First-principles data

Task: estimate the DFT (r2SCAN) result for SnC7 (P-43m).
Answer: min. optical phonon freq. at Γ (imag. as negative) 314.0 cm^-1

Task: estimate the DFT (r2SCAN) result for Hf3CN2 (P6322) (+0.8% biaxial strain parallel to (0001)).
Answer: unit-cell edge length a 5.525 Å, cell parameter along the c axis 5.442 Å, mass density 13.29 g/cm³, average distance from each atom to its closest neighbor 2.289 Å, minimum first-shell distance around C 2.289 Å and longest center-to-vertex distance in the C coordination polyhedron 2.289 Å

Q: What does HSE06@PBE give for tetragonal lanthanum oxide chloride?
A: The calculated bandgap energy is 6.39 eV.

Task: estimate the DFT (r2SCAN) result for Ga4PSb3 (Pmm2) (with the lattice vectors of In4PSb3).
Answer: calculated bandgap energy 0.00 eV

Task: estimate the PET-OMat-S (machine-learned potential) result for hexagonal tungsten monocarbide (P-6m2) (with the lattice vectors of WN).
Answer: bulk modulus K 405 GPa
As measured, unstrained WC (WC type, P-6m2) has a bulk modulus of 384 GPa.

Q: What does PBEsol+SOC give for a free-standing 2D crystal of WMoS2Se2 (+3.2% uniaxial strain along the shortest lattice vector)?
A: The calculated bandgap energy is 1.22 eV.

Task: estimate the DFT-PBEsol result for ZrMoN2 (P3m1).
Answer: E_f -1.03 eV/atom

Task: estimate the DFT-PBEsol result for Hf5NbC2N4 (P-3m1).
Answer: V/N 11.4 Å³ per atom

Q: What does DFT-PBE give for KAg2NbS4 (I-42m)?
A: The bulk modulus K is 32 GPa.

Task: estimate the DFT (LDA) result for RuRhAl2 (Pm).
Answer: density of states within about 0.4 eV of the Fermi energy 0.348 states/eV per atom

Q: What does GW (G₀W₀@PBE) give for 1T-stannic selenide (P-3m1)?
A: The calculated minimum vertical band gap is 1.350 eV.
When it is measured, the smallest direct gap is 1.97 eV (CdI2 type, single crystal, 77 K, allowed direct transitions, optical absorption edge).

Task: estimate the DFT-PBE result for C (Fd-3m) (at 2 GPa) (remark: without LO-TO splitting).
Answer: ω_max(Γ) 1297 cm^-1
In experiments on C (diamond, Fd-3m) at ambient pressure, the highest zone-centre phonon is 1332.3 cm⁻¹ (triply degenerate, only first-order mode, Raman).